Q: What does GGA-PBEsol give for MgZn₂O₃ (P3m1)?
A: The C33 is 225.2 GPa, the C44 is 34.94 GPa, the ν (Hill average) is 0.364, the longitudinal sound velocity v_l (polycrystalline) is 6.353 km/s, the isotropic aggregate V_S is 2.936 km/s and the elastic Debye temperature θ_D is 432.5 K.